Calculated properties

We ran r²SCAN on a (100)-oriented Ho4PdGa12 surface (Im-3m, no. 229) and found that its specific surface energy is 1.23 J/m².